We ran harmonic transition-state theory on RPBE//rev-vdW-DF2 on the reaction Rh(acac)(cod)* → Rh(acac)* + cod* on Rh(111) precovered with 4.5 C2H5 per nm² (1.57 nm² cell, acac: acetylacetonate, cod: 1,5-cyclooctadiene) (remark: may be too fast, as any rise to the separated fragments isn't counted; the reactant is unbound in this method, so this means little) and found that its log10 of the rate constant of the forward reaction in s⁻¹ at 200 °C is -22.6, its log10 of the rate constant of the forward reaction in s⁻¹ at 300 °C is -16.3 and its log10 of the rate constant of the forward reaction in s⁻¹ at 400 °C is -11.9.

When H2O* dissociation to OH* and H* on the Ru(10-15) surface with 1.8 preadsorbed EtCp ligands per nm² (surface cell area 1.69 nm²) is calculated with harmonic transition-state theory on rev-vdW-DF2 (remark: this method missed its lab check on clean surfaces' barriers), the log10 of the rate constant of the forward reaction in s⁻¹ at 200 °C is 7.9, the log10 of the rate constant of the forward reaction in s⁻¹ at 300 °C is 8.7, the log10 of the rate constant of the forward reaction in s⁻¹ at 400 °C is 9.3 and the log10 of the backward rate constant in site⁻¹ s⁻¹ at 300 °C and unit coverages is 0.7.

We ran harmonic transition-state theory on r²SCAN+rVV10//rev-vdW-DF2 on CH3CH2OH* dissociation to CH3CH2O* + H* on CO/Ir(111) with 7.8 CO species/nm² (surface cell area 1.03 nm²) (remark: the same calculation in rev-vdW-DF2 missed its lab check on clean surfaces' barriers; the layer rearranges into a higher form than its reference, and a lower one may exist) and found that its log10 of the rate constant of the forward reaction in s⁻¹ at 200 °C is 6.0, its log10 of the rate constant of the forward reaction in s⁻¹ at 300 °C is 7.1, its log10 of the rate constant of the forward reaction in s⁻¹ at 400 °C is 7.9 and its log10 of the backward rate constant in site⁻¹ s⁻¹ at 300 °C and unit coverages is 8.0.

When AlI3(ad) → AlI2(ad) + I(ad) on Al/Ni-terminated NiAl(110) precovered with 7.5 × 10¹⁴ Cl atoms/cm² (surface cell area 0.94 nm²) is calculated with harmonic transition-state theory on RPBE//rev-vdW-DF2 (remark: it may split as it lands; the saddle has no imaginary mode on a rigid slab; may be too fast, as any rise to the separated fragments isn't counted), the log10 of the rate constant of the forward reaction in s⁻¹ at 200 °C is 7.0, the log10 of the rate constant of the forward reaction in s⁻¹ at 300 °C is 7.9 and the log10 of the rate constant of the forward reaction in s⁻¹ at 400 °C is 8.6.

We ran harmonic transition-state theory on RPBE//rev-vdW-DF2 on O-precovered Mo(321) (10.8 × 10¹⁴ O cm⁻²): H2* → 2 H* (surface cell area 1.11 nm²) and found that its log10 of the rate constant of the forward reaction in s⁻¹ at 200 °C is 11.3, its log10 of the rate constant of the forward reaction in s⁻¹ at 300 °C is 11.5, its log10 of the rate constant of the forward reaction in s⁻¹ at 400 °C is 11.7 and its log10 of the probability of reaction per impinging gas molecule at 300 °C, provided the layer does not block it is -2.8.

When the reaction Ni(CH3NC(CH3)NCH2)(Me-amd)* → Ni(Me-amd)* + CH3NC(CH3)NCH2* on Ni/Si-terminated NiSi(010) (axes b < a < c) (Me-amd: N,N'-dimethylacetamidinate) is calculated with harmonic transition-state theory on rev-vdW-DF2 (remark: this method missed its lab check on barriers; the surface itself rearranges; the path may rise further; only an estimate, as no saddle converged), the log10 of the rate constant of the forward reaction in s⁻¹ at 200 °C is 11.8, the log10 of the rate constant of the forward reaction in s⁻¹ at 300 °C is 11.9, the log10 of the rate constant of the forward reaction in s⁻¹ at 400 °C is 11.9 and the log10 of the backward rate constant in site⁻¹ s⁻¹ at 300 °C and unit coverages is 2.1.

When Al(C2H5)3Cl* → Al(C2H5)3* + Cl* on Al/Cu-terminated θ-CuAl2(101) is calculated with harmonic transition-state theory on optB88-vdW//rev-vdW-DF2 (remark: the same calculation in rev-vdW-DF2 missed its lab check on barriers; only an estimate, as no saddle converged), the log10 of the rate constant of the forward reaction in s⁻¹ at 200 °C is 9.8, the log10 of the rate constant of the forward reaction in s⁻¹ at 300 °C is 10.3, the log10 of the rate constant of the forward reaction in s⁻¹ at 400 °C is 10.6 and the log10 of the backward rate constant in site⁻¹ s⁻¹ at 300 °C and unit coverages is 8.2.

We ran harmonic transition-state theory on optB88-vdW//rev-vdW-DF2 on SiBr2N(CH3)2(ads) → N(CH3)2(ads) + SiBr2(ads) on Mo/Si-terminated t-MoSi2(110) (remark: the same calculation in rev-vdW-DF2 missed its lab check on barriers) and found that its log10 of the rate constant of the forward reaction in s⁻¹ at 200 °C is 3.0, its log10 of the rate constant of the forward reaction in s⁻¹ at 300 °C is 4.8, its log10 of the rate constant of the forward reaction in s⁻¹ at 400 °C is 6.0 and its log10 of the backward rate constant in site⁻¹ s⁻¹ at 300 °C and unit coverages is 2.8.